| Compound | Space group | Case | Method | Total spin magnetic moment of the cell [Bohr magnetons] | Largest atomic spin magnetic moment [Bohr magnetons] |
|---|---|---|---|---|---|
| Li2MnBr4 | Amm2 | - | mBEEF | 20 | 4.563 |
| Sn2S3Se | #5 | Sb dopant on a S site (site 2 of 2), 1/18 substitution | DFT (PBEsol) | 1 | 0.280 |
| NaSc2BiO6 | R3 | neutral Na-on-Bi antisite, 40-atom cell | optPBE-vdW | 4 | 0.621 |
| pyrite-type SiN2 | - | Bi dopant on a Si site, 1/16 substitution | DFT (PBEsol) | 0.997 | 0.141 |
| Mn3Cu3Se8 | R-3m | neutral Cu vacancy (6-fold site), 28-atom cell | hybrid DFT (HSE06) | 15.05 | 3.928 |
| CsKAs2P | #69 | Pb dopant on an As site, 1/12 substitution | r2SCAN+rVV10 | 1 | 0.126 |
| Zr3GeO8 | #121 | Er dopant on a Zr site (4-fold site), 1/12 substitution | DFT (r2SCAN) | 4 | 3.165 |
| Zn3Ta2O8 | C2/c | Sb substituting for Zn (site 2 of 2), 1 in 6 | DFT (PBEsol) | 1 | 0.126 |